{"formula": "Ni₅Ge", "sg": "Cmme", "xc": "DFT (PBEsol)", "v_L (polycrystal) [km s⁻¹]": 5.878, "transverse elastic wave velocity in the polycrystal [km s⁻¹]": 2.868, "θ_D^el [K]": 434.7}
{"formula": "Al₆Rh₃WNb₂", "sg": "Cmmm", "xc": "DFT (PBEsol)", "v_L (polycrystal) [km s⁻¹]": 6.058, "transverse elastic wave velocity in the polycrystal [km s⁻¹]": 3.195, "θ_D^el [K]": 435.9}
{"formula": "Sc8BiSbTe6", "sg": "Fmm2", "xc": "DFT (PBEsol)", "v_L (polycrystal) [km s⁻¹]": 4.456, "transverse elastic wave velocity in the polycrystal [km s⁻¹]": 2.514, "θ_D^el [K]": 284.8}
{"formula": "Ir16NiPt", "sg": "C2/m", "xc": "DFT (PBEsol)", "v_L (polycrystal) [km s⁻¹]": 5.463, "transverse elastic wave velocity in the polycrystal [km s⁻¹]": 3.124, "θ_D^el [K]": 429.3}
{"formula": "Ag₃CuTi₄Zr₄", "sg": "I4mm", "xc": "DFT (PBEsol)", "v_L (polycrystal) [km s⁻¹]": 4.944, "transverse elastic wave velocity in the polycrystal [km s⁻¹]": 2.433, "θ_D^el [K]": 309.8}
{"formula": "TaRhCu3Ni", "sg": "R3m", "xc": "DFT (PBEsol)", "v_L (polycrystal) [km s⁻¹]": 5.495, "transverse elastic wave velocity in the polycrystal [km s⁻¹]": 2.879, "θ_D^el [K]": 415.8}
{"formula": "VWIrRh5", "sg": "Amm2", "xc": "HSE06 hybrid DFT", "v_L (polycrystal) [km s⁻¹]": 6.164, "transverse elastic wave velocity in the polycrystal [km s⁻¹]": 3.398, "θ_D^el [K]": 472.5}
{"formula": "Rb2Ag2CdHgSe4", "sg": "C222", "xc": "DFT (PBEsol)", "v_L (polycrystal) [km s⁻¹]": 2.618, "transverse elastic wave velocity in the polycrystal [km s⁻¹]": 1.345, "θ_D^el [K]": 150.5}
{"formula": "NiCu₃Te₃Se", "sg": "R3m", "xc": "DFT (PBEsol)", "v_L (polycrystal) [km s⁻¹]": 2.605, "transverse elastic wave velocity in the polycrystal [km s⁻¹]": 1.308, "θ_D^el [K]": 157.1}
{"formula": "SnNa₂ICl₃", "sg": "Amm2", "xc": "DFT (PBEsol)", "v_L (polycrystal) [km s⁻¹]": 2.897, "transverse elastic wave velocity in the polycrystal [km s⁻¹]": 1.561, "θ_D^el [K]": 169.9}
{"formula": "Co₂Ir₃Ru₂", "sg": "C2/m", "xc": "DFT (PBEsol)", "v_L (polycrystal) [km s⁻¹]": 5.884, "transverse elastic wave velocity in the polycrystal [km s⁻¹]": 3.451, "θ_D^el [K]": 486.2}
{"formula": "ordered In₀.₂₅Al₀.₂₅Ga₀.₅P₀.₇₅Sb₀.₂₅", "sg": "Pm", "xc": "DFT (PBEsol)", "v_L (polycrystal) [km s⁻¹]": 5.225, "transverse elastic wave velocity in the polycrystal [km s⁻¹]": 2.929, "θ_D^el [K]": 339.0}
{"formula": "Ni₆Pt₂Fe", "sg": "C2/m", "xc": "DFT (PBEsol)", "v_L (polycrystal) [km s⁻¹]": 5.356, "transverse elastic wave velocity in the polycrystal [km s⁻¹]": 2.741, "θ_D^el [K]": 403.3}
{"formula": "Ru₃NbTaCa", "sg": "I4/mmm", "xc": "DFT (PBEsol)", "v_L (polycrystal) [km s⁻¹]": 5.029, "transverse elastic wave velocity in the polycrystal [km s⁻¹]": 2.780, "θ_D^el [K]": 360.0}
{"formula": "BaPdSn", "sg": "P213", "xc": "SevenNet-0 (machine-learned potential)", "v_L (polycrystal) [km s⁻¹]": 2.657, "transverse elastic wave velocity in the polycrystal [km s⁻¹]": 0.846, "θ_D^el [K]": 90.91}
{"formula": "AlAg₂Mn₂S₆", "sg": "C2/m", "xc": "DFT (PBEsol)", "v_L (polycrystal) [km s⁻¹]": 4.397, "transverse elastic wave velocity in the polycrystal [km s⁻¹]": 1.905, "θ_D^el [K]": 238.8}
{"formula": "GaIn₃PdSr", "sg": "Cm", "xc": "DFT (PBEsol)", "v_L (polycrystal) [km s⁻¹]": 3.610, "transverse elastic wave velocity in the polycrystal [km s⁻¹]": 1.926, "θ_D^el [K]": 226.0}
{"formula": "Cr3W3Os2S8", "sg": "P1", "xc": "DFT (PBEsol)", "v_L (polycrystal) [km s⁻¹]": 5.554, "transverse elastic wave velocity in the polycrystal [km s⁻¹]": 2.998, "θ_D^el [K]": 408.6}
{"formula": "ordered Y₃Mg₁.₅Zn₀.₅Ga", "sg": "Cm", "xc": "DFT (PBEsol)", "v_L (polycrystal) [km s⁻¹]": 4.547, "transverse elastic wave velocity in the polycrystal [km s⁻¹]": 2.560, "θ_D^el [K]": 294.5}
{"formula": "antifluorite Mg₂C", "xc": "r2SCAN meta-GGA", "v_L (polycrystal) [km s⁻¹]": 9.255, "transverse elastic wave velocity in the polycrystal [km s⁻¹]": 5.921, "θ_D^el [K]": 817.8}
{"formula": "TaV2Rh3Ni6", "sg": "C2/m", "xc": "DFT (PBEsol)", "v_L (polycrystal) [km s⁻¹]": 6.239, "transverse elastic wave velocity in the polycrystal [km s⁻¹]": 3.396, "θ_D^el [K]": 492.2}
{"formula": "SnZnCs₂Te₂Se₂", "sg": "C2", "xc": "DFT-LDA", "v_L (polycrystal) [km s⁻¹]": 2.684, "transverse elastic wave velocity in the polycrystal [km s⁻¹]": 1.456, "θ_D^el [K]": 150.8}
{"formula": "Cu₂Ca₆N₄SO", "sg": "I4/mmm", "xc": "DFT (PBEsol)", "v_L (polycrystal) [km s⁻¹]": 6.479, "transverse elastic wave velocity in the polycrystal [km s⁻¹]": 3.645, "θ_D^el [K]": 479.9}
{"formula": "Au₃SnTa₁₂", "sg": "Fm-3", "xc": "DFT (PBEsol)", "v_L (polycrystal) [km s⁻¹]": 4.393, "transverse elastic wave velocity in the polycrystal [km s⁻¹]": 2.296, "θ_D^el [K]": 294.1}